Computed values

Compound	Case	Method	Remark	Result
m-HfO2(-111) with surface hydroxyls present as bridging OH (2.3 nm⁻²) and terminal OH (2.3 nm⁻²)	reaction O-H* + Ru(EtCp)2 → O-Ru(EtCp)* + EtCpH (Ru(EtCp)2 = bis(ethylcyclopentadienyl)ruthenium), 1.31 nm² surface unit cell	rev-vdW-DF2//r²SCAN+rVV10	r2SCAN+rVV10 missed its lab check on barriers	activation barrier (from the adsorbed state) 1.98 eV; transition-state energy (relative to the separated reactants) 1.11 eV
bare TiN(100)	RuO4 adsorbed on a full inhibitor layer of hexanethiol (bound by HexSH → C6H13S* + ½ H2; 5.6 per nm²), 1.78 nm² cell, gas at 10 Pa	transition-state theory on optB88-vdW//r²SCAN+rVV10	not checked against measurements; with estimated vibrations	log10 of the equilibrium fractional coverage by the intact molecule, ignoring reactions (250 °C) -6.6
bare W(110) slab	reaction [C2H3O2]* + Hf(MeCp)2Me2 → Me* + [C2H3O2]Hf(MeCp)2Me* (Hf(MeCp)2Me2 = dimethylbis(methylcyclopentadienyl)hafnium) at a full inhibitor layer of acetic acid (bound by AcOH → C2H3O2* + ½ H2; 7.4 per nm²), 1.48 nm² periodic slab, gas held at 10 Pa	transition-state theory on optB88-vdW//r²SCAN+rVV10	not checked against measurements; from a constrained structure, not a true saddle; its electronic state is in doubt; the final products' energy is unknown; with estimated vibrations	log10 of the net rate per site in s⁻¹, ignoring competing reactions (150 °C) -77.7; log10 of the net rate per site in s⁻¹, ignoring competing reactions (250 °C) -63.5; log10 of the net rate per site in s⁻¹, ignoring competing reactions (350 °C) -53.8
dried amorphous SiO2, with strained, exposed Si and 1.4 free OH per nm²	bis(ethylcyclopentadienyl)ruthenium adsorbed on a full inhibitor layer of (dimethylamino)trimethylsilane (bound by SiMe3(NMe2) → SiC3H9* + C2H6N*; 0.7 per nm²), 1.45 nm² cell, gas at 10 Pa	transition-state theory on HSE06-D3(BJ)//r²SCAN+rVV10	not checked against measurements; one patch of a glass that a learned potential made; the slab has a lower form; with estimated vibrations	log10 of the equilibrium fractional coverage by the intact molecule, ignoring reactions (250 °C) -4.0
bare Cu(111) slab	reaction Al(iBu)3 → AlC8H18* + C4H8* + H* (in which further bonds part too; Al(iBu)3 = triisobutylaluminium), 1.48 nm² periodic slab, gas held at 10 Pa	transition-state theory on r²SCAN+rVV10	this method missed its lab check on sticking probabilities; a lower path may exist	Arrhenius activation energy of the reaction from the adsorbed state (250 °C) 0.78 eV; log10 of the prefactor of the reaction from the adsorbed state in s⁻¹ (250 °C) 12.4; log10 of the rate constant of the reaction from the adsorbed state in s⁻¹ (250 °C) 4.8; log10 of the reaction probability per collision (250 °C) 0.0